First-principles data

* ordered AlTa0.5Nb0.5N2O (P1): PBE calculated electronic band gap 2.87 eV
* B2 ScAl (Pm-3m): SCAN calculated electronic band gap 0.00 eV